reaction HCOOH* → CHOH* + O* on Ru(0001) precovered with 1.3 DMPD per nm², 1.59 nm² cell, dmpd: 2,4-dimethylpentadienyl by RPBE//rev-vdW-DF2 -> reaction barrier measured from the adsorbed reactant 0.88 eV
reaction Al(C2H5)(acac)* → Al(acac)* + C2H5* on Al-terminated NiAl(100), acac: acetylacetonate by harmonic transition-state theory on optB88-vdW//rev-vdW-DF2 (remark: the same calculation in rev-vdW-DF2 missed its lab check on barriers; the barrier may be far too high, as the top wasn't joined to the reactant; no saddle, as the path falls straight to the products) -> log10 of the forward rate constant in s⁻¹ at 200 °C 0.7, log10 of the forward rate constant in s⁻¹ at 300 °C 2.9, log10 of the forward rate constant in s⁻¹ at 400 °C 4.4, log10 of the backward rate constant in site⁻¹ s⁻¹ at 300 °C and unit coverages 7.1
zinc indium gallium oxide (ZnInGaO₄) (R3m), substitutional W on the In site (WIn), modeled as ordered, q = +3 defects at 1E20/cm³, no phonon scattering by electrons or holes by r2SCAN + T-matrix and Boltzmann transport (remark: this method missed its lab check on dopants that give free carriers; the defect's scattering is probably a little low; the change in the bonds probably reaches beyond the atoms calculated; the real, disordered material conducts heat much less well) -> average phonon-defect scattering rate at 1.5 THz 49 ns⁻¹
intermetallic IrAl (Pm3̄m), vacancy-mediated migration of Mn, on the Al sublattice, in a pair with one Al vacancy by PBEsol on r2SCAN geometries (remark: not checked against measurements) -> Eb(solute–vacancy), with Eb > 0 for attraction -0.12 eV
ordered AlSb₀.₁₂₅As₀.₈₇₅ (F4̄3m), N interstitial (Nᵢ), ordered alloy, elemental reference states for all atomic chemical potentials by r2SCAN with HSE06 band edges (remark: a lower state may be missing; not checked against measurements) -> defect formation energy at mid-gap 1.29 eV, stable charge state q at midgap EF 0.00 e
c-In₂O₃, substitutional Te on the O site (TeO), charge +1, spin 1/2, about C1 symmetry, nucleus: In with 6 O at 2.13 to 2.22 Å, 5.51 Å from the atom with the most spin by r2SCAN on HSE06 geometries (remark: this charge is never the stable one; the isotropic part lacks core polarization) -> ¹¹⁵In isotropic hyperfine constant 62.0 MHz, ¹¹⁵In dipolar hyperfine coupling T (A∥ = A_iso + 2T) 1.58 MHz
diamond cubic Si (Fd3̄m), Au–Si defect pair (Au(Si)–Siᵢ), total magnetic moment 0 μB for q = +1 and 1 μB for q = 0 by HISS (remark: it has rearranged away from the named sites; one charge is never the lowest (negative U); such values missed their lab check) -> optical ionization energy (vertical) for electron detrapping from charge 0 0.33 eV, vertical transition energy for radiative hole capture, initial charge state 0 1.10 eV
the reactant complex of the gas-phase ligand exchange Ru(CH3)Cp(CO)2 + Zn(C2H5)2 → Ru(C2H5)Cp(CO)2 + Zn(C2H5)(CH3), singlet by r2SCAN-D4//ωB97X-D3(BJ) (remark: not checked against measurements) -> enthalpy at 298 K with respect to the infinitely separated reactants -16.1 kJ/mol
Ge(100)(2×1) with 0.5 ML OH and 0.5 ML H paired on each dimer, with OH confined to one side of the row, In atom (in C2H6In; bonded to 2 C, and to 2 O of the surface) of the adsorbed product of the step O-H* + InMe3 → O-InMe2* + CH4, surface coverage 0.78 nm⁻² by r2SCAN on r2SCAN+rVV10 geometries (remark: the product may have lower forms) -> ground-state Bader charge of In 1.42 e, final-state Bader charge of In, including the core-hole charge 1.82 e, extra electrons in the adsorbate's Bader volumes with the core hole relative to the ground state (overestimate of charge transfer) 0.23
the gas-phase dissociative ionization e⁻ + GeCl(NMe2) → GeCl + NMe2⁺ (rearranged) + 2 e⁻ by CCSD(T)//ωB97X-D3(BJ) (remark: not checked against measurements) -> thermochemical reaction threshold ΔE(0 K) 9.16 eV
HfSSe (Se-Hf-S from the top) on SnS₂ halfway between AbC AbC and AbC BcA stacking, site order bottom to top, uppercase = anion, coherently strained layers by HSE06-D3(BJ) on r2SCAN+rVV10 geometries (remark: not checked against measurements) -> potential step (top vacuum minus bottom vacuum) -13.7 mV
amorphous mixed oxide of indium, gallium and zinc in the atomic proportions 1:3:2, Ga atom (bonded to 4 O; 3.93 Å from the defect) at an O vacancy holding one H (charge -1; as H on metal; the missing O was bonded to 2 Ga and 2 Zn; nearest metals Ga at 1.8 Å, Zn at 2.2 Å, Ga at 2.4 Å, Zn at 3.3 Å and Ga at 3.6 Å) by LAK on r2SCAN geometries (remark: such values missed their lab check; a learned potential made the glass; metals trap two of the electrons, and in HSE06 such forms are almost never as stable as charge +1) -> ⁷¹Ga quadrupolar coupling constant C_Q 5.3 MHz